Simulation summary

compound; symmetry; functional; result
C₂₂H₁₂Cl₂; No. 14; r²SCAN+rVV10 shifted to the HSE06 gap; "n (λ = 589 nm, E at 33° to a) 1.44; principal refractive index at 589 nm (axis inclined 41° to c) 2.48; b-axis refractive index at 589 nm 2.61"
AuRbCl₂; No. 194; r²SCAN+rVV10 shifted to the HSE06 gap; "refractive index perpendicular to the c axis at 589 nm 1.54; RI at 589 nm (along c) 1.71"
Ti₂CaO₄; No. 59; r²SCAN+U shifted to the HSE06 gap; "index of refraction for a-polarized light (589 nm) 2.43; b-axis refractive index at 589 nm 2.06; RI at 589 nm (along c) 2.60"
NbMoO4; Cmmm; r²SCAN+U shifted to the HSE06 gap; "index of refraction for a-polarized light (589 nm) 3.44; b-axis refractive index at 589 nm 2.62; RI at 589 nm (along c) 2.86"
Fe₂Ti₃SbP₆O₂₄; No. 1; r²SCAN+U shifted to the HSE06 gap; "principal refractive index at 589 nm (axis inclined 56° to c) 1.86; index of refraction at 54° to the b-axis for a wavelength of 589 nm 1.87; principal refractive index at 589 nm (axis inclined 35° to c) 2.12"
IrKF₆; No. 148; r²SCAN shifted to the HSE06 gap; "refractive index perpendicular to the c axis at 589 nm 1.09; RI at 589 nm (along c) 1.19"
NaBS₄O₁₄; No. 14; r²SCAN shifted to the HSE06 gap; "b-axis refractive index at 589 nm 1.52; n (λ = 589 nm, E at 15° to a) 1.53; principal refractive index at 589 nm (axis inclined 35° to c) 1.54"
Ca8As5Cl; I-4; r²SCAN+rVV10 shifted to the HSE06 gap; "refractive index perpendicular to the c axis at 589 nm 3.28; RI at 589 nm (along c) 3.38"
Y2OSe2; Ibam; r²SCAN shifted to the HSE06 gap; "index of refraction for a-polarized light (589 nm) 2.57; b-axis refractive index at 589 nm 2.84; RI at 589 nm (along c) 2.66"
KRbAs₂P; No. 69; r²SCAN+rVV10 shifted to the HSE06 gap; "index of refraction for a-polarized light (589 nm) 2.49; b-axis refractive index at 589 nm 1.90; RI at 589 nm (along c) 2.44"
CuGdSrTe₂Se; No. 63; r²SCAN+rVV10 shifted to the HSE06 gap; "index of refraction for a-polarized light (589 nm) 3.09; b-axis refractive index at 589 nm 3.31; RI at 589 nm (along c) 3.25"
Sr₃Tl₂O₆; No. 55; r²SCAN shifted to the HSE06 gap; "index of refraction for a-polarized light (589 nm) 2.32; b-axis refractive index at 589 nm 2.41; RI at 589 nm (along c) 2.30"
CrLi₃F₆; No. 33; r²SCAN+U shifted to the HSE06 gap; "index of refraction for a-polarized light (589 nm) 1.46; b-axis refractive index at 589 nm 1.47; RI at 589 nm (along c) 1.48"
CrBa₄As₄; No. 137; r²SCAN+rVV10 shifted to the HSE06 gap; "refractive index perpendicular to the c axis at 589 nm 3.04; RI at 589 nm (along c) 3.39"
PuRb₂Br₂Cl₄; No. 12; r²SCAN+rVV10 shifted to the HSE06 gap; "b-axis refractive index at 589 nm 1.78; principal refractive index at 589 nm (axis inclined 21° to c) 1.80; n (λ = 589 nm, E at 54° to a) 1.87"
UScCl₆; No. 12; r²SCAN+rVV10 shifted to the HSE06 gap; "index of refraction at 3° to the b-axis for a wavelength of 589 nm 1.91; principal refractive index at 589 nm (axis inclined 36° to c) 2.71; n (λ = 589 nm, E at 19° to a) 2.78"
C₁₄H₁₁CrNO₂; No. 2; r²SCAN+rVV10 shifted to the HSE06 gap; "principal refractive index at 589 nm (axis inclined 3° to c) 1.91; b-axis refractive index at 589 nm 2.14; n(589 nm) for E ⊥ bc 2.29"
BaK₄F₆; No. 167; r²SCAN shifted to the HSE06 gap; "refractive index perpendicular to the c axis at 589 nm 1.41; RI at 589 nm (along c) 1.42"
VTl₂KF₆; No. 14; r²SCAN+U shifted to the HSE06 gap; "b-axis refractive index at 589 nm 1.67; n (λ = 589 nm, E at 20° to a) 1.67; principal refractive index at 589 nm (axis inclined 55° to c) 1.68"
VTaBa₂S₆; No. 12; r²SCAN shifted to the HSE06 gap; "n (λ = 589 nm, E at 3° to a) 3.14; b-axis refractive index at 589 nm 3.22; index of refraction at 589 nm almost perpendicular to the ab-plane 3.53"
AuK₂CsO₂; No. 62; r²SCAN shifted to the HSE06 gap; "index of refraction for a-polarized light (589 nm) 1.97; b-axis refractive index at 589 nm 1.86; RI at 589 nm (along c) 2.01"
AuMgLaP₂; No. 156; r²SCAN shifted to the HSE06 gap; "refractive index perpendicular to the c axis at 589 nm 4.58; RI at 589 nm (along c) 5.24"
atacamite-type Cd₂O₃H₃Cl; -; r²SCAN shifted to the HSE06 gap; "index of refraction for a-polarized light (589 nm) 1.71; b-axis refractive index at 589 nm 1.70; RI at 589 nm (along c) 1.72"
C26H16N2S2; P-1; r²SCAN+rVV10 shifted to the HSE06 gap; "index of refraction at 33° to the b-axis for a wavelength of 589 nm 1.64; n (λ = 589 nm, E at 27° to a) 2.26; principal refractive index at 589 nm (axis inclined 25° to c) 4.66"